Calculated properties

P at an Ta site in a-Ru50Ta50, averaged over sites by PBEsol on r2SCAN geometries (remark: not checked against measurements; a learned potential made the glass; only 2 sites gave a value; sites were chosen for an easy hop of the host's atom) -> Em into a neighbouring V_Ta 0.40 eV
Bi at an Ta site in a-Ta50Si20N30, averaged over sites by PBEsol on r2SCAN geometries (remark: not checked against measurements; a learned potential made the glass; some hops end in hardly any well; only 2 sites gave a value; sites were chosen for an easy hop of the host's atom) -> Em into a neighbouring V_Ta 0.36 eV
Pt at an Ta site in a-TaC, averaged over sites by RPBE on r2SCAN geometries (remark: not checked against measurements; a learned potential made the glass; other atoms move most in some hops; some hops don't start from their lowest state; sites were chosen for an easy hop of the host's atom) -> Em into a neighbouring V_Ta 0.49 eV
Pt at an Ta site in a-Ta50C25N25, averaged over sites by PBEsol on r2SCAN geometries (remark: not checked against measurements; a learned potential made the glass; some hops end in hardly any well; sites were chosen for an easy hop of the host's atom) -> Em into a neighbouring V_Ta 0.46 eV